Simulation summary

pristine W(110), reaction Hf(MeCp)2Me(OMe) → C14H19HfO* + H* (by C-H scission; Hf(MeCp)2Me(OMe) = methoxo(methyl)bis(methylcyclopentadienyl)hafnium) at a full inhibitor layer of aniline (bound by aniline → C6H6N* + ½ H2; 2.0 per nm²), 1.48 nm² cell, gas at 10 Pa by transition-state theory on rev-vdW-DF2//r²SCAN+rVV10 (remark: not checked against measurements; assumes that the H is carried off; with estimated vibrations) → log10 of the site-normalised net rate (s⁻¹) at 150 °C, parallel reactions not considered -0.4, log10 of the site-normalised net rate (s⁻¹) at 250 °C, parallel reactions not considered -1.2, log10 of the site-normalised net rate (s⁻¹) at 350 °C, parallel reactions not considered -1.7
a-Al2O3 (7.2 OH/nm²), reaction C3H9Si* + H2 → C3H10Si + H* at a full inhibitor layer of (diethylamino)trimethylsilane (bound by SiMe3(NEt2) + H* → SiC3H9* + C4H11N; 2.7 per nm²), 1.11 nm² cell, gas at 10 Pa by transition-state theory on HSE06-D3(BJ)//r²SCAN+rVV10 (remark: r2SCAN+rVV10 missed its lab check on layers' densities and losses; one patch of a glass that a learned potential made; the slab has a lower form; with estimated vibrations) → log10 of the site-normalised net rate (s⁻¹) at 150 °C, parallel reactions not considered -23.8, log10 of the site-normalised net rate (s⁻¹) at 250 °C, parallel reactions not considered -18.8, log10 of the site-normalised net rate (s⁻¹) at 350 °C, parallel reactions not considered -15.4, log10 of the site-normalised net rate (s⁻¹) at 450 °C, parallel reactions not considered -12.9
a-HfO2 (6.7 OH/nm²), reaction Hf(NMe2)4 → HfC8H24N4(H)* (in which the surface's O-H bond parts, with what it took from the surface in brackets; Hf(NMe2)4 = tetrakis(dimethylamido)hafnium) at a full inhibitor layer of pyrrole (bound by pyrrole + OH* → C4H4N* + H2O; 3.3 per nm²), less one molecule per cell,, 1.19 nm² cell, gas at 10 Pa by transition-state theory on HSE06-D3(BJ)//r²SCAN+rVV10 (remark: not checked against measurements; a product has no bond to the surface, and might desorb; from a constrained structure, not a true saddle; one patch of a glass that a learned potential made; the product can fall back, so it assumes a further step that takes 1 s; with estimated vibrations) → log10 of the site-normalised net rate (s⁻¹) at 150 °C, parallel reactions not considered 0.0, log10 of the site-normalised net rate (s⁻¹) at 250 °C, parallel reactions not considered -3.5, log10 of the site-normalised net rate (s⁻¹) at 350 °C, parallel reactions not considered -6.2
methylated a-SiO2 representing SiOCH, with surface densities of 2.8 nm⁻² for Si-CH3 and 1.4 nm⁻² for OH, reaction O-H* + Ru(EtCp)2 → O-Ru(EtCp)* + EtCpH (Ru(EtCp)2 = bis(ethylcyclopentadienyl)ruthenium) at a full inhibitor layer of hexamethyldisilazane (bound by SiMe3(NHSiMe3) + H* → SiC3H9* + SiC3H11N; 0.7 per nm²), 1.45 nm² cell, gas at 10 Pa by transition-state theory on optB88-vdW//r²SCAN+rVV10 (remark: not checked against measurements; one patch of a glass that a learned potential made; the slab may have a lower form; with estimated vibrations) → log10 of the site-normalised net rate (s⁻¹) at 150 °C, parallel reactions not considered -21.0, log10 of the site-normalised net rate (s⁻¹) at 250 °C, parallel reactions not considered -16.3, log10 of the site-normalised net rate (s⁻¹) at 350 °C, parallel reactions not considered -13.0